Computed values

## diffusion of Zr along the coincidence interface between Cu(111) and N-terminated TiN(111), near-coincidence 4:3 cell, rotated through 30°, TiN layer under -2.4% and -2.4% in-plane strain
r²SCAN results
remark: this method missed its lab check; an idealized interface
energy of the substitutional Zr above the most stable state of Zr there: 0.19 eV
energy of the pair of substitutional Zr and a vacancy on Cu sites above the most stable state of Zr there: 0.00 eV